Task: estimate the PBEsol on r2SCAN geometries result for one impact of a neutral 25 eV Ne atom on rearranged amorphous Si3N4 with F and NH (perpendicular incidence, target point 0.1 Å from the highest Si, line 0.69 Å from F lying 0.6 Å above the top and 0.10 Å from Si lying 0.8 Å below the top, substrate at 0 K) (remark: not checked against measurements; one trajectory, not a mean; a learned potential made the glass).
Answer: permanent energy change of the relaxed substrate and any sputtered or scattered species at rest, referenced to the unbombarded substrate and free projectile 3.75 eV